DFT results

[mBEEF] Cd₂Pd₆B [No. 225]: average volume per atom = 14.9 Å³/atom
[r2SCAN meta-GGA] Ir₇Ge [No. 225]: E_form = 0.00 eV atom⁻¹